According to HSE06 on r²SCAN geometries, a Zn atom (neighbours O at 1.86 and 1.94 Å; H at 1.65 Å; nearest metal Ga at 2.68 Å; 1.58 Å from the defect) at an O vacancy holding one H (charge 0; as H on metal; the missing O was bonded to 1 Ga and 3 Zn; nearest metals Zn at 1.6 Å, Ga at 1.9 Å, Zn at 2.3 Å, Zn at 2.3 Å and Ga at 3.2 Å) in a-GaZnO (Ga:Zn = 1:5) (remark: a learned potential made the glass; it may ionize in a larger cell; this form is never the stable one in HSE06) has a s-projected atomic spin population (PAW sphere) of -0.007 electrons, a p-electron spin moment of the atom within its PAW sphere of 0.009 electrons and an on-site d spin population (PAW sphere) of 0.034 electrons.
At the HSE06 on r²SCAN geometries level, an In atom (neighbours O at 2.14, 2.15, 2.18, 2.25 and 2.31 Å; nearest metal Ga at 3.13 Å; 2.06 Å from the defect) at an O vacancy with one H 2.1 Å away (charge 0; as H on metal; the missing O was bonded to 2 In and 1 Zn; the metals nearest to the vacant site are In at 2.1 Å, In at 2.1 Å, Zn at 2.4 Å, Zn at 3.6 Å and Zn at 3.6 Å) in amorphous InGaZnO4 of low density (5.53 g/cm³) (remark: a learned potential made the glass; the structure isn't a minimum in HSE06; it may ionize in a larger cell; this form is never the stable one in HSE06) shows a s-projected atomic spin population (PAW sphere) of 0.051 electrons, a p-electron spin moment of the atom within its PAW sphere of 0.030 electrons and an on-site d spin population (PAW sphere) of 0.006 electrons.
According to r2SCAN meta-GGA, an O atom (neighbours Ga at 1.83 Å (which has 4 O), Zn at 1.98 Å (5 O), In at 2.12 Å (5 O); 3.23 Å from the defect) at an O vacancy holding one H (charge 0; as H on metal; the missing O was bonded to 1 In, 1 Ga and 1 Zn; nearest metals In at 1.9 Å, Ga at 1.9 Å, Zn at 2.3 Å, Ga at 3.5 Å and Ga at 3.7 Å) in amorphous 1:4:1 indium-gallium-zinc oxide (remark: a learned potential made the glass; it may ionize in a larger cell; this form is never the stable one in HSE06) has a s-projected atomic spin population (PAW sphere) of 0.007 electrons and a p-electron spin moment of the atom within its PAW sphere of 0.031 electrons.
According to HSE06 on r²SCAN geometries, a Zn atom (neighbours O at 1.88, 1.89 and 1.91 Å; nearest metal Zn at 2.87 Å; 2.3 Å from the defect) at an O vacancy holding one H (charge 0; as H on metal; the missing O was bonded to 1 Ga and 2 Zn; nearest metals Ga at 1.9 Å, Zn at 2.0 Å, Zn at 2.3 Å, In at 2.8 Å and Zn at 3.5 Å) in amorphous 1:1:4 indium-gallium-zinc oxide (remark: a learned potential made the glass; it may ionize in a larger cell; this form is never the stable one in HSE06) has a s-projected atomic spin population (PAW sphere) of 0.003 electrons, a p-electron spin moment of the atom within its PAW sphere of 0.004 electrons and an on-site d spin population (PAW sphere) of 0.002 electrons.
According to HSE06 on r²SCAN geometries, a Ga atom (neighbours O at 1.82, 1.89 and 1.93 Å; nearest metal Zn at 2.72 Å; 2.33 Å from the defect) with the most spin in its sphere at an O vacancy holding one H (charge 0; as H on metal; the missing O was bonded to 1 In, 2 Ga and 1 Zn; nearest metals Zn at 1.7 Å, Ga at 1.9 Å, Ga at 2.3 Å, In at 2.7 Å and Ga at 3.2 Å) in amorphous 1:3:6 indium-gallium-zinc oxide (remark: a learned potential made the glass; it may ionize in a larger cell; this form is never the stable one in HSE06) has a s-projected atomic spin population (PAW sphere) of 0.119 electrons, a p-electron spin moment of the atom within its PAW sphere of 0.095 electrons and an on-site d spin population (PAW sphere) of 0.016 electrons.
According to HSE06 on r²SCAN geometries, a Ga atom (neighbours O at 1.86, 1.88, 1.89 and 1.89 Å; H at 2.06 Å; nearest metal Ga at 3.13 Å; 2.06 Å from the defect) at an O vacancy with one H 3.7 Å away (charge 0; as H on metal; the missing O was bonded to 3 Ga; the metals nearest to the vacant site are Ga at 1.8 Å, Ga at 1.9 Å, In at 2.7 Å, Ga at 2.9 Å and Ga at 3.8 Å) in a-InGaO (In:Ga = 1:2) (remark: a learned potential made the glass; this form is never the stable one in HSE06) has a s-projected atomic spin population (PAW sphere) of 0.008 electrons, a p-electron spin moment of the atom within its PAW sphere of 0.008 electrons and an on-site d spin population (PAW sphere) of 0.001 electrons.
At the r2SCAN meta-GGA level, a Ga atom (neighbours O at 1.82, 1.93 and 1.95 Å; nearest metal Ga at 2.87 Å; 1.9 Å from the defect) with the most spin in its sphere at an O vacancy holding one H (charge 0; as H on metal; the missing O was bonded to 1 Ga and 3 Zn; nearest metals Zn at 1.8 Å, Zn at 1.9 Å, Ga at 1.9 Å, Ga at 2.9 Å and Zn at 3.0 Å) in a-GaZnO (Ga:Zn = 1:1) (remark: a learned potential made the glass; it may ionize in a larger cell; this form is never the stable one in HSE06) shows a s-projected atomic spin population (PAW sphere) of 0.184 electrons, a p-electron spin moment of the atom within its PAW sphere of 0.111 electrons and an on-site d spin population (PAW sphere) of 0.001 electrons.
According to HSE06 on r²SCAN geometries, an H atom (neighbours Ga at 1.55 Å (which has 3 O), In at 1.95 Å (6 O); nearest O at 2.33 and 2.38 Å) at an O vacancy with one H 3.1 Å away (charge 0; as H on metal; the missing O was bonded to 1 In and 2 Ga; the metals nearest to the vacant site are Ga at 1.9 Å, Ga at 2.2 Å, In at 2.2 Å, Ga at 2.6 Å and Ga at 3.5 Å) in a-InGaO (In:Ga = 1:1) (remark: a learned potential made the glass; it may ionize in a larger cell; this form is never the stable one in HSE06) has a s-projected atomic spin population (PAW sphere) of 0.002 electrons.
At the LAK on r²SCAN geometries level, an O atom (neighbours Ga at 1.83 Å (which has 3 O), Zn at 1.90 Å (3 O), Zn at 1.92 Å (4 O); 2.26 Å from the defect) at an O vacancy holding one H (charge 0; as H on metal; the missing O was bonded to 2 Ga and 1 Zn; nearest metals Ga at 1.7 Å, Ga at 1.9 Å, Zn at 2.0 Å, Zn at 3.1 Å and Ga at 3.3 Å) in a-GaZnO (Ga:Zn = 2:1) (remark: a learned potential made the glass; it may ionize in a larger cell; this form is never the stable one in HSE06) shows a s-projected atomic spin population (PAW sphere) of 0.004 electrons and a p-electron spin moment of the atom within its PAW sphere of 0.043 electrons.
According to r2SCAN meta-GGA, a Zn atom (neighbours O at 1.92, 1.98 and 1.99 Å; H at 1.63 Å; nearest metal Zn at 2.71 Å; 1.63 Å from the defect) at an O vacancy holding one H (charge 0; as H on metal; the missing O was bonded to 1 In and 3 Zn; nearest metals Zn at 2.0 Å, Zn at 2.3 Å, Zn at 2.3 Å, In at 2.4 Å and Zn at 2.7 Å) in a-InZnO (In:Zn = 1:2) (remark: a learned potential made the glass; it may ionize in a larger cell; this form is never the stable one in HSE06) has a s-projected atomic spin population (PAW sphere) of 0.003 electrons, a p-electron spin moment of the atom within its PAW sphere of 0.005 electrons and an on-site d spin population (PAW sphere) of 0.002 electrons.
At the HSE06 on r²SCAN geometries level, a Zn atom (neighbours O at 2.01, 2.04 and 2.13 Å; H at 1.76 Å; nearest metal Ga at 2.69 Å; 1.72 Å from the defect) at an O vacancy holding one H (charge 0; as H on metal; the missing O was bonded to 2 Ga and 1 Zn; nearest metals Zn at 1.7 Å, Ga at 1.9 Å, Ga at 1.9 Å, Ga at 3.1 Å and Zn at 3.3 Å) in amorphous 1:2:1 indium-gallium-zinc oxide (remark: a learned potential made the glass; it may ionize in a larger cell; this form is never the stable one in HSE06) shows a s-projected atomic spin population (PAW sphere) of 0.035 electrons, a p-electron spin moment of the atom within its PAW sphere of 0.032 electrons and an on-site d spin population (PAW sphere) of 0.015 electrons.
At the LAK on r²SCAN geometries level, an In atom (neighbours O at 2.09, 2.14, 2.15, 2.17 and 2.17 Å; nearest metal Zn at 3.09 Å; 6.31 Å from the defect) at an O vacancy holding one H (charge 0; as H on metal; the missing O was bonded to 1 In and 2 Ga; nearest metals Ga at 1.8 Å, Ga at 2.0 Å, In at 2.5 Å, In at 2.6 Å and Ga at 3.5 Å) in amorphous In-Ga-Zn oxide (In:Ga:Zn = 2:3:1) (remark: a learned potential made the glass; it may ionize in a larger cell; this form is never the stable one in HSE06) shows a s-projected atomic spin population (PAW sphere) of 0.006 electrons, a p-electron spin moment of the atom within its PAW sphere of 0.001 electrons and an on-site d spin population (PAW sphere) of 0.000 electrons.
According to LAK on r²SCAN geometries, a Ga atom (neighbours O at 1.84, 1.86 and 1.90 Å; nearest metal Zn at 3.14 Å; 1.94 Å from the defect) with the most spin in its sphere at an O vacancy holding one H (charge 0; as H on metal; the missing O was bonded to 1 In, 1 Ga and 2 Zn; nearest metals Zn at 1.8 Å, Ga at 1.9 Å, Zn at 2.1 Å, In at 2.6 Å and Zn at 3.3 Å) in amorphous 4:2:3 indium-gallium-zinc oxide (remark: a learned potential made the glass; it may ionize in a larger cell; this form is never the stable one in HSE06) has a s-projected atomic spin population (PAW sphere) of 0.126 electrons, a p-electron spin moment of the atom within its PAW sphere of 0.092 electrons and an on-site d spin population (PAW sphere) of 0.006 electrons.
According to LAK on r²SCAN geometries, an In atom (neighbours O at 2.10, 2.11, 2.15 and 2.19 Å; nearest metal In at 3.26 Å; 2.07 Å from the defect) with the most spin in its sphere at an O vacancy with one H 2.9 Å away (charge 0; as H on metal; the missing O was bonded to 3 In and 1 Zn; the metals nearest to the vacant site are In at 2.1 Å, In at 2.2 Å, Zn at 2.3 Å, In at 2.3 Å and In at 3.6 Å) in amorphous 4:1:1 indium-gallium-zinc oxide (remark: a learned potential made the glass; it may ionize in a larger cell; this form is never the stable one in HSE06) has a s-projected atomic spin population (PAW sphere) of 0.099 electrons, a p-electron spin moment of the atom within its PAW sphere of 0.052 electrons and an on-site d spin population (PAW sphere) of 0.004 electrons.
According to HSE06 on r²SCAN geometries, an In atom (neighbours O at 2.06, 2.06, 2.07 and 2.07 Å; nearest metal Zn at 3.03 Å; 2.27 Å from the defect) at an O vacancy (charge +1; the missing O was bonded to 2 In and 2 Zn; nearest metals Zn at 2.1 Å, In at 2.1 Å, Zn at 2.2 Å, In at 2.3 Å and Ga at 3.7 Å) in amorphous 5:1:6 indium-gallium-zinc oxide (remark: a learned potential made the glass; the structure isn't a minimum in HSE06; it may ionize in a larger cell; this form is never the stable one in HSE06) has a s-projected atomic spin population (PAW sphere) of 0.011 electrons, a p-electron spin moment of the atom within its PAW sphere of 0.004 electrons and an on-site d spin population (PAW sphere) of 0.004 electrons.
According to LAK on r²SCAN geometries, a Ga atom (neighbours O at 1.82, 1.88 and 1.91 Å; nearest metal Zn at 2.89 Å; 4.85 Å from the defect) with the most spin in its sphere at an O vacancy (charge +1; the missing O was bonded to 2 Ga and 1 Zn; nearest metals Ga at 1.9 Å, Zn at 2.3 Å, Ga at 2.4 Å, Zn at 3.1 Å and Ga at 3.5 Å) in amorphous 1:1:2 indium-gallium-zinc oxide (remark: a learned potential made the glass; this form is never the stable one in HSE06) has a s-projected atomic spin population (PAW sphere) of 0.103 electrons, a p-electron spin moment of the atom within its PAW sphere of 0.091 electrons and an on-site d spin population (PAW sphere) of 0.010 electrons.
According to LAK on r²SCAN geometries, an In atom (neighbours O at 2.09, 2.09, 2.10, 2.16 and 2.21 Å; nearest metal Zn at 3.09 Å; 4.26 Å from the defect) at an O vacancy with one H 3.0 Å away (charge 0; as H on metal; the missing O was bonded to 2 In, 1 Ga and 1 Zn; the metals nearest to the vacant site are In at 2.0 Å, In at 2.1 Å, In at 2.5 Å, Zn at 2.6 Å and Ga at 3.2 Å) in amorphous 3:1:1 indium-gallium-zinc oxide (remark: a learned potential made the glass; this form is never the stable one in HSE06) has a s-projected atomic spin population (PAW sphere) of 0.001 electrons, a p-electron spin moment of the atom within its PAW sphere of 0.001 electrons and an on-site d spin population (PAW sphere) of 0.000 electrons.
According to LAK on r²SCAN geometries, an O atom (neighbours Ga at 1.87 Å (which has 3 O), Ga at 1.95 Å (5 O), Ga at 1.95 Å (4 O); 1.91 Å from the defect) at an O vacancy with one H 3.0 Å away (charge 0; as H on metal; the missing O was bonded to 3 Ga; the metals nearest to the vacant site are Ga at 1.2 Å, Ga at 1.8 Å, Ga at 2.5 Å, Ga at 3.1 Å and Ga at 3.2 Å) in a-Ga2O3 (remark: a learned potential made the glass; this form is never the stable one in HSE06) has a s-projected atomic spin population (PAW sphere) of 0.004 electrons and a p-electron spin moment of the atom within its PAW sphere of 0.076 electrons.
At the LAK on r²SCAN geometries level, an In atom (neighbours O at 2.13, 2.14, 2.15 and 2.20 Å; nearest metal Zn at 2.98 Å; 2.73 Å from the defect) with the most spin in its sphere at an O vacancy holding one H (charge 0; as H on metal; the missing O was bonded to 1 In and 3 Zn; nearest metals Zn at 1.9 Å, Zn at 2.2 Å, Zn at 2.2 Å, In at 2.7 Å and Zn at 3.1 Å) in a-InZnO (In:Zn = 1:5) (remark: a learned potential made the glass; it may ionize in a larger cell; this form is never the stable one in HSE06) shows a s-projected atomic spin population (PAW sphere) of 0.082 electrons, a p-electron spin moment of the atom within its PAW sphere of 0.067 electrons and an on-site d spin population (PAW sphere) of 0.007 electrons.
At the r2SCAN meta-GGA level, an In atom (neighbours O at 2.05, 2.10, 2.12 and 2.16 Å; nearest metal In at 3.13 Å; 2.19 Å from the defect) at an O vacancy (charge +1; the missing O was bonded to 3 In; nearest metals In at 2.2 Å, In at 2.3 Å, In at 2.8 Å, Zn at 3.6 Å and In at 3.7 Å) in amorphous 10:1:1 indium-gallium-zinc oxide (remark: a learned potential made the glass; it may ionize in a larger cell; this form is never the stable one in HSE06) shows a s-projected atomic spin population (PAW sphere) of 0.030 electrons, a p-electron spin moment of the atom within its PAW sphere of 0.023 electrons and an on-site d spin population (PAW sphere) of 0.012 electrons.
At the LAK on r²SCAN geometries level, an O atom (neighbours Ga at 1.88 Å (which has 3 O), Zn at 1.93 Å (4 O), Zn at 2.00 Å (5 O), Zn at 2.09 Å (4 O); 2.92 Å from the defect) at an O vacancy holding one H (charge 0; as H on metal; the missing O was bonded to 1 Ga and 2 Zn; nearest metals Zn at 1.7 Å, Ga at 1.9 Å, Zn at 2.3 Å, Zn at 3.2 Å and Zn at 3.4 Å) in amorphous Ga-Zn oxide (Ga:Zn = 1:2) (remark: a learned potential made the glass; it may ionize in a larger cell; this form is never the stable one in HSE06) shows a s-projected atomic spin population (PAW sphere) of 0.007 electrons and a p-electron spin moment of the atom within its PAW sphere of 0.048 electrons.
According to r2SCAN meta-GGA, an O atom (neighbours Ga at 1.88 Å (which has 3 O), Ga at 1.88 Å (5 O), In at 2.13 Å (5 O); 3.28 Å from the defect) at an O vacancy holding one H (charge 0; as H on metal; the missing O was bonded to 2 Ga and 1 Zn; nearest metals Ga at 2.0 Å, Zn at 2.0 Å, Ga at 2.1 Å, Ga at 3.4 Å and Zn at 3.9 Å) in amorphous In-Ga-Zn oxide (In:Ga:Zn = 1:3:2) (remark: a learned potential made the glass; this form is never the stable one in HSE06) has a s-projected atomic spin population (PAW sphere) of 0.008 electrons and a p-electron spin moment of the atom within its PAW sphere of 0.042 electrons.
At the LAK on r²SCAN geometries level, an In atom (neighbours O at 2.07, 2.15, 2.17 and 2.28 Å; H at 1.80 Å; nearest metal Ga at 2.95 Å; 1.8 Å from the defect) at an O vacancy holding one H (charge 0; as H on metal; the missing O was bonded to 1 In and 2 Ga; nearest metals Ga at 1.7 Å, In at 1.9 Å, Ga at 2.3 Å, Ga at 3.3 Å and In at 3.4 Å) in a-InGaO (In:Ga = 1:5) (remark: a learned potential made the glass; this form is never the stable one in HSE06) shows a s-projected atomic spin population (PAW sphere) of -0.015 electrons, a p-electron spin moment of the atom within its PAW sphere of 0.024 electrons and an on-site d spin population (PAW sphere) of 0.019 electrons.
At the HSE06 on r²SCAN geometries level, a Zn atom (neighbours O at 1.91, 1.93 and 2.00 Å; nearest metal Zn at 2.78 Å; 2.27 Å from the defect) at an O vacancy holding one H (charge 0; as H on metal; the missing O was bonded to 1 In and 2 Zn; nearest metals Zn at 1.6 Å, In at 2.1 Å, Zn at 2.3 Å, In at 2.9 Å and Zn at 3.4 Å) in a-InZnO (In:Zn = 1:1) (remark: a learned potential made the glass; this form is never the stable one in HSE06) shows a s-projected atomic spin population (PAW sphere) of 0.024 electrons, a p-electron spin moment of the atom within its PAW sphere of 0.037 electrons and an on-site d spin population (PAW sphere) of 0.014 electrons.
According to LAK on r²SCAN geometries, an In atom (neighbours O at 2.04, 2.06, 2.09 and 2.28 Å; nearest metal Zn at 3.19 Å; 1.94 Å from the defect) at an O vacancy with one H 2.3 Å away (charge 0; as H on metal; the missing O was bonded to 3 In; the metals nearest to the vacant site are In at 1.9 Å, In at 2.1 Å, In at 2.2 Å, In at 2.9 Å and In at 3.3 Å) in a-InZnO (In:Zn = 5:1) (remark: a learned potential made the glass; it may ionize in a larger cell; this form is never the stable one in HSE06) has a s-projected atomic spin population (PAW sphere) of 0.040 electrons, a p-electron spin moment of the atom within its PAW sphere of 0.037 electrons and an on-site d spin population (PAW sphere) of 0.009 electrons.
According to LAK on r²SCAN geometries, an O atom (neighbours In at 2.08 Å (which has 4 O), Ga at 2.10 Å (4 O), Ga at 2.15 Å (5 O), In at 2.24 Å (6 O); 2.33 Å from the defect) at an O vacancy with one H 3.6 Å away (charge 0; as H on metal; the missing O was bonded to 1 In, 1 Ga and 1 Zn; the metals nearest to the vacant site are In at 1.9 Å, In at 2.0 Å, In at 2.1 Å, In at 3.3 Å and In at 3.8 Å) in amorphous 2:1:2 indium-gallium-zinc oxide (remark: a learned potential made the glass; this form is never the stable one in HSE06) has a s-projected atomic spin population (PAW sphere) of 0.004 electrons and a p-electron spin moment of the atom within its PAW sphere of 0.066 electrons.
According to HSE06 on r²SCAN geometries, a Zn atom (neighbours O at 1.92, 2.00, 2.01 and 2.05 Å; nearest metal Ga at 2.99 Å; 2.05 Å from the defect) at an O vacancy with one H 3.4 Å away (charge 0; as H on metal; the missing O was bonded to 1 Ga and 3 Zn; the metals nearest to the vacant site are Zn at 1.7 Å, Ga at 1.8 Å, Zn at 2.0 Å, In at 3.2 Å and Ga at 3.5 Å) in amorphous 3:2:1 indium-gallium-zinc oxide (remark: a learned potential made the glass; this form is never the stable one in HSE06) has a s-projected atomic spin population (PAW sphere) of -0.002 electrons, a p-electron spin moment of the atom within its PAW sphere of -0.001 electrons and an on-site d spin population (PAW sphere) of 0.005 electrons.